Compound	Symmetry	System	Functional	Density of electronic states g(E) within roughly 0.4 eV on either side of the Fermi level [states/eV per atom]
Sc5Si3	P6_3/mcm, hexagonal	Lu_Sc (15-fold site), 1 in 30	r2SCAN+SOC	0.599
Sc3Rh2Pt	P4/mmm	-	OFR2	0.483